Simulation summary

1. cubic GeTiO3 in Pm-3m: SevenNet-l3i5 (machine-learned potential) bulk modulus 200 GPa